PBEsol gives Sc$_{3}$Ru$_{2}$Cd (P4/mmm) a shear modulus (Hill average) of 48.14 GPa, a Young's modulus (Hill average) of 126.1 GPa, an elastic constant C11 of 207.8 GPa, an elastic constant C12 of 80.60 GPa, an elastic constant C13 of 77.07 GPa and an elastic constant C33 of 135.0 GPa.
MACE-MPA-0 (machine-learned potential) gives TaAu5 (Cmmm) (remark: doubtful: it relaxed to a cell whose proportions differ from the given one's by over 8%) a shear modulus (Hill average) of 27.81 GPa, a Young's modulus (Hill average) of 78.60 GPa, a Poisson's ratio (Hill average) of 0.413, a longitudinal speed of sound in a polycrystal of 3.232 km/s, a transverse speed of sound in a polycrystal of 1.244 km/s and an elastic Debye temperature of 160.4 K.
PBEsol gives CaLaRuCu (Amm2) a shear modulus (Hill average) of 23.03 GPa, a Young's modulus (Hill average) of 60.97 GPa, a Poisson's ratio (Hill average) of 0.324, a longitudinal speed of sound in a polycrystal of 3.719 km/s, a transverse speed of sound in a polycrystal of 1.899 km/s and an elastic Debye temperature of 224.9 K.
SevenNet-0+D3(BJ) (machine-learned potential) predicts that SrLa2O2F4 (I4/mmm) (remark: doubtful: the cell is unstable against strain in DFT) has a shear modulus (Hill average) of 37.12 GPa, a Young's modulus (Hill average) of 98.53 GPa, an elastic constant C11 of 148.5 GPa, an elastic constant C12 of 30.61 GPa, an elastic constant C13 of 85.43 GPa and an elastic constant C33 of 204.2 GPa.
GFN1-xTB (tight binding) gives InGa$_{2}$Al$_{2}$P$_{5}$ (I$\bar{4}$m2) a shear modulus (Hill average) of 35.67 GPa, a Young's modulus (Hill average) of 91.71 GPa, an elastic constant C11 of 124.6 GPa, an elastic constant C12 of 33.28 GPa, an elastic constant C13 of 55.97 GPa and an elastic constant C33 of 102.2 GPa.
SevenNet-l3i5 (machine-learned potential) predicts that La$_{2}$Rh$_{4}$FeNiB$_{2}$ (I4/mmm) has a shear modulus (Hill average) of 29.36 GPa, a Young's modulus (Hill average) of 82.30 GPa, an elastic constant C11 of 171.0 GPa, an elastic constant C12 of 143.8 GPa, an elastic constant C13 of 102.9 GPa and an elastic constant C33 of 211.0 GPa.
PET-OMat-S (machine-learned potential) predicts that HfTiVN3 (P3m1) has a shear modulus (Hill average) of 136.9 GPa, a Young's modulus (Hill average) of 344.6 GPa, an elastic constant C11 of 390.5 GPa, an elastic constant C12 of 131.1 GPa, an elastic constant C13 of 172.8 GPa and an elastic constant C33 of 412.0 GPa.
PBEsol+D3 predicts that CaClI (C2/m) has a shear modulus (Hill average) of 6.48 GPa, a Young's modulus (Hill average) of 17.44 GPa and a Poisson's ratio (Hill average) of 0.346.
PBEsol predicts that RbK3Ag4Se4 (rubidium potassium silver selenide) (I4mm) has a shear modulus (Hill average) of 13.74 GPa, a Young's modulus (Hill average) of 35.56 GPa, a highest zone-centre vibration of the computed cell of 152.8 cm⁻¹, an energy of mixing from KAgSe and RbAgSe in the P4/nmm structure of 1.757 meV/atom, a Poisson's ratio (Hill average) of 0.294 and a longitudinal speed of sound in a polycrystal of 3.032 km/s.
PET-OMAD-S (machine-learned potential) gives InBPAs (P3m1) a shear modulus (Hill average) of 43.12 GPa, a Young's modulus (Hill average) of 109.2 GPa, an elastic constant C11 of 121.6 GPa, an elastic constant C12 of 42.21 GPa, an elastic constant C13 of 44.61 GPa and an elastic constant C33 of 216.9 GPa.
PBEsol gives α-AgAlO$_{2}$ (under an applied pressure of 6 GPa) a shear modulus (Hill average) of 64.81 GPa, a Young's modulus (Hill average) of 175.3 GPa, an elastic constant C11 of 342.6 GPa, an elastic constant C12 of 102.6 GPa and an elastic constant C13 of 90.97 GPa.
PBEsol predicts that Ag$_{2}$SiS$_{3}$ (Cc) has a shear modulus (Hill average) of 16.65 GPa, a Young's modulus (Hill average) of 45.97 GPa, a Poisson's ratio (Hill average) of 0.380, a longitudinal speed of sound in a polycrystal of 4.325 km/s and a transverse speed of sound in a polycrystal of 1.902 km/s.
PET-MAD-S 1.6 (machine-learned potential) predicts that CsAgTe (P-6m2) has a shear modulus (Hill average) of 14.48 GPa, a Young's modulus (Hill average) of 36.70 GPa, an elastic constant C11 of 59.25 GPa, an elastic constant C12 of 28.15 GPa, an elastic constant C13 of 7.67 GPa and an elastic constant C33 of 41.68 GPa.
PBEsol predicts that In$_{3}$AlSbP$_{3}$ (Pm) has a shear modulus (Hill average) of 28.31 GPa, a Young's modulus (Hill average) of 73.63 GPa, a highest zone-centre vibration of the computed cell of 387.4 cm⁻¹, a Poisson's ratio (Hill average) of 0.300, a Vickers hardness (empirical estimate) of 4.275 GPa and a longitudinal speed of sound in a polycrystal of 4.607 km/s.
MACE-MPA-0 (machine-learned potential) predicts that Ti2FeIr2NiAl2 (P-4m2) has a shear modulus (Hill average) of 70.39 GPa, a Young's modulus (Hill average) of 189.1 GPa, an elastic constant C11 of 326.1 GPa, an elastic constant C12 of 104.7 GPa, an elastic constant C13 of 178.4 GPa and an elastic constant C33 of 235.5 GPa.
PBEsol gives Mg$_{2}$Sb$_{2}$Se$_{3}$SI$_{2}$ (Cm) a shear modulus (Hill average) of 22.16 GPa, a Young's modulus (Hill average) of 55.19 GPa, a highest zone-centre vibration of the computed cell of 307.1 cm⁻¹, an energy of mixing from MgSbSe2I and MgSbS2I in the C2/m structure of -1.981 meV/atom, a Poisson's ratio (Hill average) of 0.245 and a longitudinal speed of sound in a polycrystal of 3.562 km/s.
PET-OMat-S (machine-learned potential) predicts that Ta$_{2}$VCo$_{2}$Mo (C2/m) has a shear modulus (Hill average) of 76.58 GPa, a Young's modulus (Hill average) of 204.4 GPa, a Poisson's ratio (Hill average) of 0.335, a longitudinal speed of sound in a polycrystal of 5.055 km/s, a transverse speed of sound in a polycrystal of 2.520 km/s and an elastic Debye temperature of 346.1 K.
PBEsol gives YSc$_{2}$InN$_{4}$ (P4/mmm) a shear modulus (Hill average) of 129.7 GPa, a Young's modulus (Hill average) of 316.4 GPa, an elastic constant C11 of 353.0 GPa, an elastic constant C12 of 105.5 GPa and an elastic constant C13 of 107.3 GPa.
PET-OMat-S (machine-learned potential) gives KAg$_{2}$Sb (Fm$\bar{3}$m) a shear modulus (Hill average) of 4.28 GPa, a Young's modulus (Hill average) of 12.36 GPa, an elastic constant C11 of 45.96 GPa, an elastic constant C12 of 32.96 GPa, an elastic constant C44 of 3.21 GPa and a Poisson's ratio (Hill average) of 0.445.
PBEsol gives InGaAlSb$_{3}$ (Cmc2$_{1}$) a shear modulus (Hill average) of 25.80 GPa, a Young's modulus (Hill average) of 65.79 GPa, a Poisson's ratio (Hill average) of 0.275, a Vickers hardness (empirical estimate) of 3.895 GPa and a longitudinal speed of sound in a polycrystal of 3.997 km/s.
PET-OMAD-S (machine-learned potential) gives InAl$_{5}$N$_{6}$ (R3) a shear modulus (Hill average) of 100.8 GPa, a Young's modulus (Hill average) of 255.8 GPa, an elastic constant C11 of 334.7 GPa, an elastic constant C12 of 126.7 GPa, an elastic constant C13 of 103.1 GPa and an elastic constant C33 of 324.8 GPa.
GFN1-xTB (tight binding) predicts that GaAl$_{4}$P$_{2}$As$_{3}$ (I$\bar{4}$m2) has a shear modulus (Hill average) of 31.62 GPa, a Young's modulus (Hill average) of 82.07 GPa, an elastic constant C11 of 117.7 GPa, an elastic constant C12 of 31.38 GPa, an elastic constant C13 of 54.17 GPa and an elastic constant C33 of 94.38 GPa.
PET-OMAD-S (machine-learned potential) gives CuHg2GaSe4 (I-42m) a shear modulus (Hill average) of 19.28 GPa, a Young's modulus (Hill average) of 52.03 GPa, an elastic constant C11 of 70.73 GPa, an elastic constant C12 of 49.07 GPa, an elastic constant C13 of 50.62 GPa and an elastic constant C33 of 75.99 GPa.
LDA gives La$_{4}$Se$_{3}$S (Pm$\bar{3}$m) a shear modulus (Hill average) of 35.03 GPa, a Young's modulus (Hill average) of 92.58 GPa, an elastic constant C11 of 213.4 GPa, an elastic constant C12 of 22.83 GPa, an elastic constant C44 of 15.17 GPa and a Poisson's ratio (Hill average) of 0.321.